Calculated properties

## tetragonal ordered Sc0.5Ga0.5N (P4/mmm, no. 123)
PBEsol results
mixing enthalpy with respect to Fm-3m ScN and Fm-3m GaN: 93.63 meV/atom